With SevenNet-0 (machine-learned potential), we obtain for In3Ga2As2P3 (space group R3m) a volume of 25.4 Å³ per atom.
Calculations on rhombohedral Al5P2As2Bi (space group #160) (-1% biaxial strain in the (0001) plane) with HSEsol yield a volume of 22.7 Å³ per atom.